| crystal | space group | system | method | remark | result |
|---|---|---|---|---|---|
| beta-N$_4$Si$_3$ | - | substitutional Cd on the Si site (Cd$_{Si}$), direction-averaged, q = -2, n$_{def}$ = 1e20 cm⁻³, carrier-phonon scattering not included | HSE06 (partly with r2SCAN force constants) + T-matrix and Boltzmann transport | the same calculation in r2SCAN missed its lab check on dopants that give free carriers; the defect's scattering is probably a little low; this method makes the pure crystal's conductivity far too high; a defect's relative effect may be much too large | lattice thermal conductivity reduction at 300 K 73 % |
| diamond cubic Si | Fd-3m | Br on Si's site, charge +2, 1 unpaired electron, no free-carrier scattering, 1e20 defects/cm³ | PBEsol (partly with r2SCAN force constants) + T-matrix and Boltzmann transport | the same calculation in r2SCAN missed its lab check on dopants that give free carriers; leaves out scattering by the defect's spin or reorientation; from a small supercell, whose images affect the defect strongly | lattice thermal conductivity reduction at 300 K 60 %; increase in inverse thermal conductivity at 300 K 11 m K/kW |
| zinc-blende GeSi | - | substitutional S on the Ge site (S$_{Ge}$), ordered approximant, 1×10²⁶ neutral defects/m³ | HSE06 (partly with r2SCAN force constants) + T-matrix and Boltzmann transport | the same calculation in r2SCAN missed its lab check; rough, as its electronic state depends on the k-points; the real, disordered material conducts heat much less well; rough, as a distortion around the defect is nearly unstable; the force constants are rough | lattice thermal conductivity reduction at 300 K 82 %; increase in inverse thermal conductivity at 300 K 34 m K/kW |
| cubic diamond (C) | - | La substitutional (La$_{C}$), neutral charge state, 1 unpaired electron, defect concentration 1 × 10²⁰ cm⁻³ | PBEsol (partly with r2SCAN force constants) + T-matrix and Boltzmann transport | the same calculation in r2SCAN missed its lab check; leaves out scattering by the defect's spin or reorientation; rough, as its electronic state depends on the k-points; the force constants are rough; sensitive to a small gap between the defect's levels | lattice thermal conductivity reduction at 300 K 84 %; increase in inverse thermal conductivity at 300 K 2.3 m K/kW |
| 3C-SiC | F-43m | I on C's site, charge +1, no free-carrier scattering, 1e20 defects/cm³ | HSE06 (partly with r2SCAN force constants) + T-matrix and Boltzmann transport | the same calculation in r2SCAN missed its lab check on dopants that give free carriers; the defect's scattering is probably a little low; may not be converged in the phonon mesh; from a small supercell, whose images affect the defect strongly | lattice thermal conductivity reduction at 300 K 67 %; increase in inverse thermal conductivity at 300 K 3.7 m K/kW |
| rutile O$_2$Sn | P4$_2$/mnm | substitutional Ga on the Sn site (Ga$_{Sn}$), direction-averaged, q = +1, n$_{def}$ = 1e20 cm⁻³, carrier-phonon scattering not included | r2SCAN + T-matrix and Boltzmann transport | this method missed its lab check on dopants that give free carriers; the defect's scattering is probably a little low | lattice thermal conductivity reduction at 300 K 33 %; increase in inverse thermal conductivity at 300 K 11 m K/kW |
| GaN | - | substitutional Pt on the Ga site (Pt$_{Ga}$), orientation-averaged, defect charge -1, spin moment 2 μ$_B$, concentration 1·10²⁰ cm⁻³, neglecting scattering by free electrons and holes | PBEsol (partly with r2SCAN force constants) + T-matrix and Boltzmann transport | the same calculation in r2SCAN missed its lab check on dopants that give free carriers; the defect's scattering is probably a little low; leaves out scattering by the defect's spin or reorientation | lattice thermal conductivity reduction at 300 K 73 %; increase in inverse thermal conductivity at 300 K 12 m K/kW |
| rhombohedral GaInO$_4$Zn | R3m | substitutional vanadium on the In site, ordered cell, defect charge +1, 1 unpaired e⁻, free-carrier scattering omitted, n$_d$ = 1e20 cm⁻³, isotropic average | PBEsol (partly with r2SCAN force constants) + T-matrix and Boltzmann transport | the same calculation in r2SCAN missed its lab check on dopants that give free carriers; the defect's scattering is probably a little low; leaves out scattering by the defect's spin or reorientation; the change in the bonds probably reaches beyond the atoms calculated; the real, disordered material conducts heat much less well; probably a little high, from the phonon mesh; sensitive to a small gap between the defect's levels | lattice thermal conductivity reduction at 300 K 17 %; increase in inverse thermal conductivity at 300 K 8.9 m K/kW |
| InP | - | Na in an interstitial position (Na$_{i}$), charge state +1, free-carrier scattering neglected, defect concentration 1 × 10²⁰ cm⁻³ | PBEsol (partly with r2SCAN force constants) + T-matrix and Boltzmann transport | the same calculation in r2SCAN missed its lab check on dopants that give free carriers; the defect's scattering is probably a little low | lattice thermal conductivity reduction at 300 K 44 %; increase in inverse thermal conductivity at 300 K 15 m K/kW |
| zinc-blende ZnSe | F-43m | H on Se's site, charge +1, H relaxed off the site, no free-carrier scattering, 1e20 defects/cm³ | PBEsol (partly with r2SCAN force constants) + T-matrix and Boltzmann transport | the same calculation in r2SCAN missed its lab check on dopants that give free carriers; the defect's scattering is probably a little low | lattice thermal conductivity reduction at 300 K 49 %; increase in inverse thermal conductivity at 300 K 53 m K/kW |
| OZn | - | As in an interstitial position (As$_{i}$), direction-averaged, q = +3, n$_{def}$ = 1e20 cm⁻³, carrier-phonon scattering not included | r2SCAN + T-matrix and Boltzmann transport | this method missed its lab check on dopants that give free carriers; the defect's scattering is probably a little low; its structure depends on the supercell's size | lattice thermal conductivity reduction at 300 K 57 %; increase in inverse thermal conductivity at 300 K 28 m K/kW |
| AsGa | - | substitutional Ni on the Ga site (Ni$_{Ga}$), 1×10^20 uncharged defects per cm³, each with 3 unpaired electrons | r2SCAN + T-matrix and Boltzmann transport | this method missed its lab check; leaves out scattering by the defect's spin or reorientation | lattice thermal conductivity reduction at 300 K 15 %; increase in inverse thermal conductivity at 300 K 4.2 m K/kW |
| cubic BP | - | substitutional H on the P site (H$_{P}$), charge state +2, off-center H, free-carrier scattering neglected, defect concentration 1×10²⁰ cm⁻³ | HSE06 (partly with r2SCAN force constants) + T-matrix and Boltzmann transport | the same calculation in r2SCAN missed its lab check on dopants that give free carriers; from a small supercell, whose images affect the defect strongly | lattice thermal conductivity reduction at 300 K 73 %; increase in inverse thermal conductivity at 300 K 5.1 m K/kW |
| monoclinic HfO$_2$ | P2$_1$/c | substitutional Cr on the Hf site (Cr$_{Hf}$), orientation-averaged, defect charge -1, spin moment 3 μ$_B$, concentration 1·10²⁰ cm⁻³, neglecting scattering by free electrons and holes | r2SCAN + T-matrix and Boltzmann transport | this method missed its lab check on dopants that give free carriers; the defect's scattering is probably a little low; leaves out scattering by the defect's spin or reorientation; the host's anharmonic force constants fit less well than usual | lattice thermal conductivity reduction at 300 K 9.2 %; increase in inverse thermal conductivity at 300 K 7.8 m K/kW |